Compound	Symmetry	System	Method	Remark	Result
PtCo3Rh2Al6	Amm2	-	DFT (PBEsol)	-	mean distance from Rh to its 8 nearest neighbours 2.530 Å
Hf2PdNi3Al2	P3m1	Hf(Pd)^{0} defect, 32-atom cell, from the pure elements	PET-OMat-S (machine-learned potential)	-	formation energy 2.90 eV
La4Pd2Sn5	C2/m	-	r2SCAN meta-GGA	-	density of states within about 0.4 eV of the Fermi level 0.468 states/eV per atom
NaBaTa2O6	C2/m	C(O) defect (site 2 of 2), 1 in 18	MACE-MPA-0 (machine-learned potential)	-	substitution energy 5.65 eV
K2PdS2(100)	Pbam	10.2 Å film	DFT (PBEsol)	-	ionization energy 3.65 eV
LaCoZn(10-10)	P-62m	12.1 Å film	r²SCAN+rVV10	-	surface energy 1.33 J/m²
RuCo4Al2Si3	Amm2	-	r2SCAN meta-GGA	doubtful: it includes the strain energy of another functional's geometry	energy of mixing from RuCo4Al5 and RuCo4Si5 in the Cmmm structure -84.41 meV/atom
IrCo6Ni5	Immm	(001) surface, 15.7 Å film	DFT (PBEsol)	-	surface energy 2.85 J/m²
CrMn2Al	P4/mmm	-	DFT-LDA	doubtful: the run may have ended in a false, metastable or unconverged electronic or spin state	density of states within about 0.4 eV of the Fermi level 1.594 states/eV per atom; largest spin moment on one atom 0.000 μB
AgCd2GaSe4	Pm	Ge(Ga) defect, 1 in 4	HSE06 hybrid DFT	doubtful: it includes the strain energy of another functional's geometry	substitution energy 1.45 eV
Fe3Al5(110)	P4/mmm	8.3 Å film	DFT (PBEsol)	-	surface energy 2.08 J/m²
Cd2ZnSe3	P3m1	(11-20) surface, 10.5 Å film	MACE-MPA-0 (machine-learned potential)	-	surface energy 0.24 J/m²
HfZr4MoN6	P3m1	Pb(Zr) defect (site 1 of 4), 1 in 16	DFT (PBEsol)	-	substitution energy 5.96 eV
HfCoAs	Pnma	neutral Co vacancy, 24-atom cell, from the pure elements	optB86b-vdW	doubtful: it includes the strain energy of another functional's geometry	formation energy 0.93 eV
ordered Ta0.25Nb0.75W	Pmmm	-	r2SCAN meta-GGA	-	formation energy -0.05 eV per atom
Ge8S3Te5	Cm	neutral S-on-Ge antisite (site 3 of 5), 32-atom cell, from the pure elements	r2SCAN meta-GGA	doubtful: it includes the strain energy of another functional's geometry	formation energy 1.13 eV
hafnium diboride	-	(10-11) film, about 15 Å thick	DFT (PBEsol)	-	work function 4.36 eV
Hf5Fe4Ga	P4/mmm	-	r2SCAN meta-GGA	doubtful	bulk modulus 88 GPa
Ba2SrAu	P4/mmm	Ca(Ba) defect, 1 in 16	r²SCAN+D4	-	density of states within about 0.4 eV of the Fermi level 0.977 states/eV per atom
Ir2Co2PtAl5	C2/m	Pt(Ir)^{0} defect, 30-atom cell, from the pure elements	BLYP	doubtful: it includes the strain energy of another functional's geometry	formation energy 0.22 eV
InGa3Al2N6	Pmm2	C(N) defect (site 2 of 4), 1 in 12	PBEsol0	doubtful: the moment doesn't fit the electron count, so bands are partly filled on this k-mesh	calculated widest gap near the Fermi level 1.976 eV; calculated gap between filled and empty levels 0.000 eV; net spin moment of the cell 0.778 μB; largest spin moment on one atom 0.311 μB
Ca3BiO6	R-3	Ca(Bi)^{0} defect (site 1 of 2), 40-atom cell, from the pure elements	MACE-MPA-0 (machine-learned potential)	-	formation energy 1.84 eV
Ti3Ge2	P4/mbm	-	DFT (PBEsol)	-	density of states within about 0.2 eV of the Fermi level 0.861 states/eV per atom
Ta2WSi2	P4/mbm	-	r2SCAN meta-GGA	-	volume 15.1 Å³ per atom
CoPt2Cu2(11-20)	R3m	5.3 Å film	HSE06 hybrid DFT	-	work function 4.68 eV
Sr2SnSb2(100)	P4/mbm	4.1 Å film	r²SCAN+SOC	-	surface energy 0.55 J/m²
PdAu5InSb	Amm2	-	r2SCAN meta-GGA	-	longitudinal speed of sound in a polycrystal 3.004 km/s; transverse speed of sound in a polycrystal 0.916 km/s; elastic Debye temperature 117.4 K
GaAl2P3	P3m1	Ge(Ga) defect (site 2 of 2), 1 in 8	HSE06 hybrid DFT	doubtful: it includes the strain energy of another functional's geometry	substitution energy 1.88 eV
CuB2SnO6	P-1	-	r2SCAN meta-GGA	-	calculated widest gap near the Fermi level 1.667 eV; calculated gap between filled and empty levels 1.221 eV
Ta2MoPd	P4/mmm	(110) surface, 11.4 Å film	WC	-	calculated band gap 0.00 eV
tsumoite (bismuth monotelluride)	-	Au(Bi) defect (site 2 of 3), 1 in 18	HSE06+D3(BJ)	-	calculated widest gap near the Fermi level 0.281 eV; calculated gap between filled and empty levels 0.000 eV
BiAsSe(110)	Pnma	7.0 Å film	mBEEF	-	electron affinity 4.51 eV